1. Ta2NbCN2 [Cm], W substituting for Ta (site 2 of 4), 1 in 12: PET-OMAD-S (machine-learned potential) substitutional energy 0.5 eV
2. Pd6SnBi2 intermetallic [Cm], As_Sn, 1 of 4 replaced: BEEF-vdW (remark: doubtful: it includes the strain energy of another functional's geometry) substitutional energy 1.1 eV
3. Ga7P4As3 [Cm], Si_Ga (site 7 of 7), 1 of 14 replaced: optB86b-vdW (remark: doubtful: it includes the strain energy of another functional's geometry) substitutional energy 1.3 eV
4. Sc4SbS3 [P63/mmc], Mn substituting for Sb, 1 in 6: DFT (PBEsol) (remark: doubtful) substitutional energy 3.3 eV
5. Cu2I3 (copper iodide) [Cc], Ag_Cu (site 2 of 2), 1 of 12 replaced: MACE-MPA-0 (machine-learned potential) substitutional energy 0.0 eV
6. Sc6ZnSnN8 (scandium zinc tin nitride) [P-42m], Y_Sc (site 2 of 3), 1 of 12 replaced: PET-MAD-S 1.6 (machine-learned potential) substitutional energy 0.6 eV
7. Cd2Hg2ZnS5 (cadmium mercury zinc sulfide) [F222], Ga_Hg, 1 of 6 replaced: DFT (PBEsol) substitutional energy -0.4 eV
8. In6GaAs6Sb [Cm], Te_As (site 2 of 6), 1 of 18 replaced: PET-MAD-S 1.6 (machine-learned potential) substitutional energy -0.3 eV